Calculated properties

CuN2RbTi in No. 115 (+1.6% biaxial strain in (110), no Poisson relaxation) was studied in DFT (PBEsol), where its energy relative to the unstrained cell equals 4.675 meV/atom and its mean in-plane stress, positive in tension equals 2.901 GPa. CdLi2O4Si in No. 12 ((001) in-plane biaxial strain of -1.2%) was studied in PET-OMAD-S (machine-learned potential), where its energy relative to the unstrained cell equals 2.039 meV/atom and its mean in-plane stress, positive in tension equals -2.901 GPa. Within PET-OMat-S+D3(BJ) (machine-learned potential), SeTeZn2 in No. 6 ((001) in-plane biaxial strain of -0.75%) is found to have an energy relative to the unstrained cell of 0.940 meV/atom and a mean in-plane stress, positive in tension of -0.833 GPa. Br4CdHg in No. 115 ((001) in-plane biaxial strain of -0.75%) was studied in PBE+D3, where its energy relative to the unstrained cell equals 0.240 meV/atom and its mean in-plane stress, positive in tension equals -0.154 GPa.